Computed values

| Formula | System | Method | Remark | Result |
|---|---|---|---|---|
| CHOH adsorbed on Ir(211) precovered with 1.6 (EtCp) per nm² | 1.82 nm² cell | rev-vdW-DF2 | - | net Bader charge on the adsorbate -0.17 e; work function change on adsorption 0.04 eV; highest harmonic wavenumber of the adsorbate 3295 cm-1 |
| adsorbed CH₃CH₂I on Ru(0001) bearing 2.9 preadsorbed trimethylenemethane (tmm) units per nm² | 1.02 nm² cell, tmm: trimethylenemethane | rev-vdW-DF2 | - | net Bader charge on the adsorbate 0.02 e; work function change on adsorption -0.13 eV; highest harmonic wavenumber of the adsorbate 3069 cm-1 |
| atomic H adsorbed on Al-terminated γ-TiAl(110) precovered with 11.0 Cl per nm² | 1.37 nm² cell | rev-vdW-DF2 | the surface itself rearranges; the layer rearranges into a lower form than its reference; the layer has a lower arrangement that the search missed; may include a further rebuilding of the surface; the layer is metastable | net Bader charge on the adsorbate -0.73 e; work function change on adsorption 0.00 eV; highest harmonic wavenumber of the adsorbate 1290 cm-1 |
| SiH₃ adsorbed on the Ru/Si-terminated (110) facet of RuSi with CsCl-type structure at an O precoverage of 12.3 per nm² | 0.97 nm² cell | rev-vdW-DF2 | the surface itself rearranges; the layer rearranges into a lower form than its reference; the search may have missed a lower arrangement of the layer; may include a further rebuilding of the surface | net Bader charge on the adsorbate 0.16 e; work function change on adsorption -0.11 eV; highest harmonic wavenumber of the adsorbate 2138 cm-1 |
| SiN(C(CH3)(NCH3))(CH3) adsorbed on Ni/Si-terminated NiSi(010) (axes b < a < c) | - | rev-vdW-DF2 | - | net Bader charge on the adsorbate -0.06 e; work function change on adsorption (one adsorbate per 1.16 nm²) -1.74 eV; highest harmonic wavenumber of the adsorbate 3075 cm-1 |
| Ta(NtBu)(NEt2)3 adsorbed on bare In0.5Ga0.5As(110) | coverage 0.51 per nm², intact | r2SCAN+rVV10 | the alloy is an ordered stand-in | net Bader charge on the adsorbate 0.04 e; vacuum level shift on adsorption -1.00 eV |
| CH3 adsorbed on Si-terminated tetragonal MoSi2(112) precovered with 3.6 (Cp) per nm² | 1.65 nm² cell | rev-vdW-DF2 | the search may have missed a lower arrangement of the layer | net Bader charge on the adsorbate -0.64 e; work function change on adsorption 0.01 eV; highest harmonic wavenumber of the adsorbate 3062 cm-1 |
| HNMe2 adsorbed on GaN(10-10), with one OH on each top Ga and one H on each top N | coverage 1.01 per nm², intact | r2SCAN+rVV10 | - | net Bader charge on the adsorbate 0.06 e; vacuum level shift on adsorption -0.40 eV |